Calculated properties

compound	symmetry	case	theory	remark	result
BaLaNiBiO6	Cm	Vac_O× defect (site 3 of 4), 30-site supercell	HISS	doubtful: the cells may be in different spin or electronic states, so their differences needn't come from the stated change	net spin magnetisation per cell 6 Bohr magnetons
FeCo3Ni4	R3m	(11-20) surface, 3.7 Å film	DFT-r2SCAN	-	E_vac − EF 4.2 eV
Ba3LaO4	I4/mmm	(100) surface, 13.4 Å film	r2SCAN+D4	-	E_vac − EF 2.5 eV
Ti6MoCo5(0 0 1) slab	Immm	18.8 Å thick	DFT-r2SCAN	doubtful	electronic DOS in a window of about ±0.2 eV centered on the Fermi energy 0.594 states/eV per atom; spin polarization around the Fermi energy 19.08 %; maximum site-projected spin moment 1.334 Bohr magnetons
ordered Zr0.5Ti0.5PtSi	P-4m2	Ga_Si defect (site 2 of 2), sublattice concentration 1/8	BEEF-vdW	doubtful: the moment doesn't fit the electron count, so bands are partly filled on this k-mesh	computed maximum bandgap in the neighbourhood of the Fermi energy 0.833 eV; computed energy gap between occupied and unoccupied states 0.000 eV
Sc4Ru3Fe	I4/mmm	-	DFT-PBEsol	-	E_form -0.4 eV atom⁻¹
BaYF5	P4/mmm	Vac_Ba× defect, relative to the pure elements, supercell of 28 atoms	DFT-r2SCAN	-	E_f 14.8 eV
Sr3Sb2S4Te2	R-3m	Vac_S× defect (next to 3 Sb and 3 Sr), relative to the pure elements, supercell of 33 atoms	MACE-MPA-0+D3(BJ) (machine-learned potential)	-	E_f 2.7 eV
ordered Hf0.8Ti0.2N(1 0 0) slab	I4/m	7.0 Å thick	DFT-HSE06	-	electronic DOS in a window of about ±0.2 eV centered on the Fermi energy 0.342 states/eV per atom
Nb2NiPtSi4	P-4m2	-	DFT-r2SCAN	-	theoretical density 7.921 g/cc; average nearest-neighbour interatomic distance 2.513 Å; mean separation ⟨d⟩ between nickel and its 8 closest neighbors 2.482 Å; mean separation ⟨d⟩ between platinum and its 8 closest neighbors 2.482 Å
LiCu3Cl4	I-42m	-	DFT-r2SCAN	-	E_form -0.9 eV atom⁻¹
NbMoS2Se2	-	P substituting for S (next to 1 Mo and 2 Nb) in a sheet, 1 in 12	DFT-r2SCAN	-	electronic DOS in a window of about ±0.4 eV centered on the Fermi energy 0.460 states/eV per atom
triclinic TlSbS2	-	As_S defect (site 4 of 4), sublattice concentration 1/16	N12	doubtful: it includes the strain energy of another functional's geometry	substitutional energy 1.8 eV
Si5C	Cmc21	neutral F interstitial, 60-atom cell	DFT-r2SCAN	-	greatest distance moved by any host atom 0.264 Å
Fe4PdPtB4	P4/m	-	revTPSS	-	electronic DOS in a window of about ±0.4 eV centered on the Fermi energy 0.655 states/eV per atom; spin polarization around the Fermi energy -31.00 %; maximum site-projected spin moment 2.194 Bohr magnetons
UOS(1 0 0) slab	P4/nmm	3.7 Å thick	DFT-r2SCAN	doubtful	electronic DOS in a window of about ±0.2 eV centered on the Fermi energy 0.454 states/eV per atom; spin polarization around the Fermi energy 100 %
Mg2Zr2Zn	I4/mmm	-	PET-OMat-S (machine-learned potential)	-	E_form -0.1 eV atom⁻¹
LaPdAuGe2(1 0 0) slab	P4/nmm	6.6 Å thick	DFT-PBEsol	-	E_vac − EF 4.1 eV
Au3Cu	I4/mmm	(100) surface, 9.9 Å film	HSE12s	-	electronic DOS in a window of about ±0.2 eV centered on the Fermi energy 0.216 states/eV per atom
ordered Ga0.25Al0.75As0.5Sb0.25P0.25	Pm	-	DFT-PBEsol	-	mean atomic volume 24 Å³/atom
WIr2In(1 1 0) slab	P4/mmm	4.0 Å thick	DFT-HSE06	doubtful: it includes the strain energy of another functional's geometry	surface energy 2.5 J/m²
Sr2Ag2In(1 0 0) slab	C2/c	15.4 Å thick	DFT-PBEsol	-	E_vac − EF 2.5 eV
AuCoS2	P63/mmc	Pb_Co defect, sublattice concentration 1/8	DFT-PBEsol	-	substitutional energy 2.9 eV
Ta5RhPt4	P4/mmm	-	r2SCAN+SOC	-	electronic DOS in a window of about ±0.2 eV centered on the Fermi energy 0.605 states/eV per atom
Mo5CuAl2	P-4m2	-	N12	-	electronic DOS in a window of about ±0.4 eV centered on the Fermi energy 0.643 states/eV per atom
Zr4N3(1 0 0) slab	I4/mmm	6.8 Å thick	DFT-r2SCAN	-	E_vac − EF 2.6 eV
MnFe3Co3	R3m	-	DFT-r2SCAN	-	magnetic moment 2.5 μB per atom
Ba2LaFe3O9	P-3m1	neutral Fe vacancy (site 2 of 2), 45-atom cell, from the pure elements	DFT-HSE06	doubtful: it includes the strain energy of another functional's geometry	E_f 6.1 eV
Al2B4N5P	R3	-	HSE06+D3	-	mean atomic volume 11 Å³/atom
Pb3S2Br2	C2/m	(110) surface, 8.0 Å film	DFT-PBEsol	-	EA 3.5 eV
BiSbOS2	P4/nmm	P_S defect (1-fold site), 25% P doping	r2SCAN+D4	doubtful: the moment doesn't fit the electron count, so bands are partly filled on this k-mesh	net spin magnetisation per cell 0.673 Bohr magnetons; maximum site-projected spin moment 0.302 Bohr magnetons
Fe3CoNi	P4mm	-	EAM (force field)	-	lowest Γ-point phonon frequency excluding acoustic modes (imaginary reported as negative) 61.17 cm⁻¹